AuMoTi$_{2}$ (Fm$\bar{3}$m)
functional: PET-OMAD-S (machine-learned potential)
remark: without LO-TO splitting
highest zone-center phonon frequency: 242 cm⁻¹

Sc$_{3}$AsSeS (Imm2)
functional: BEEF-vdW
volume: 19.9 Å³ per atom

ZnPt$_{2}$Sc (I4/mmm), $\mathrm{Zn_{Sc}}^{×}$, 32-atom supercell
functional: PBEsol
density of states within about 0.4 eV of the Fermi level: 0.293 states/eV per atom

Ni$_{2}$Pd$_{2}$TiHf$_{2}$As$_{4}$ (Pm)
functional: r²SCAN
volume: 16.4 Å³ per atom

MnB4O7 (Cmcm)
functional: r²SCAN
largest spin moment on one atom: 4.562 μB

PtLaBN (P4/nmm), $\mathrm{Zr_{La}}$, 1-in-8 replacement
functional: AM05
remark: doubtful: it includes the strain energy of another functional's geometry
substitution energy: 1.15 eV

Mo$_{4}$S$_{5}$Se$_{2}$Te (Pm), 2D sheet, 1 ML
functional: r²SCAN+D3(BJ)
remark: doubtful
hole mass (harmonic mean over directions): 0.626 m_e

MgLaY (I4mm), (100) surface, 3.7 Å film
functional: PBEsol
density of states within about 0.2 eV of the Fermi level: 2.300 states/eV per atom

Ag$_{2}$Au$_{8}$Sc (C2/m), (100) slab, t$_{film}$ = 14.3 Å
functional: PBEsol
surface energy: 1.18 J/m²

CuTiHf, (110)-oriented film, around 11 Å in thickness
functional: PBEsol
lattice constant a: 4.297 Å
lattice constant b: 10.68 Å
mean distance to the nearest neighbour: 2.612 Å
height between the outermost atoms: 8.543 Å

Ru$_{3}$FeBe$_{4}$Si$_{4}$ (Imm2)
functional: PBEsol
remark: doubtful: it relaxed to a cell whose proportions differ from the given one's by over 8%
volume: 10.7 Å³ per atom

NiPdPtCo (I$\bar{4}$m2), $\mathrm{Va_{Co}}^{×}$, 32-atom supercell
functional: PBEsol
mean outward shift of the defect site's first shell of neighbours: -0.009 Å
largest shift of a host atom: 0.060 Å